Calculated properties

Li₃UO₄ (space group #139) | r2SCAN+U | B/G 1.50 | vl 5.53 km s⁻¹ | shear wave velocity 3.29 km s⁻¹ | average sound speed v_avg 3.64 km s⁻¹ | Debye temperature 496 K | minimum lattice thermal conductivity 1.4 W m⁻¹ K⁻¹